{"formula": "I2La2Pb", "sg": "P-3m1", "case": "two-dimensional crystal, 1L", "xc": "HSE06+D3(BJ)", "theoretical VBM–CBM gap [eV]": 0.60}